Calculated properties

According to GGA-PBEsol, HfSn3O8 (C2/m) (+1.6% biaxial strain in the (001) plane) has a hole mass (harmonic mean over directions) of 1.601 m_e, an energy relative to the unstrained cell of 4.877 meV/atom and a mean in-plane stress, positive in tension of 4.078 GPa.
At the PET-MAD-S 1.6 (machine-learned potential) level, ordered W0.75Mo0.25O3 (P4) ((100) plane strained biaxially by -1.2%) shows a volume of 13.4 Å³/atom.
According to MACE-MPA-0 (machine-learned potential), Co6TiSiGe5 (P6mm) has a volume of 12.9 Å³/atom.
According to GGA-PBEsol, EuTe (Fm-3m) has a mean Fermi velocity of 1.557 10⁵ m/s and a largest spin moment on one atom of 6.597 μB. When it is measured, the ordered moment is 6.94 μB (NaCl type, for Eu, extrapolated to 0 K).